Simulation summary

formula, symmetry, case, theory, remark, surface energy γ [J m⁻²]
LaCuS2, Pnma, "(100) surface, 14.3 Å film", SevenNet-l3i5 (machine-learned potential), -, 0.48
(110) CoNi3Pt surface, I4mm, t_film = 3.6 Å, HISS, doubtful: it includes the strain energy of another functional's geometry, 1.29
(001) Mn3P surface, Cmcm, t_film = 5.2 Å, GGA-PBEsol, not the ground state; doubtful, 2.74
(001) LaRhSi2 surface, Cmcm, t_film = 6.3 Å, PET-OMat-S (machine-learned potential), -, 1.16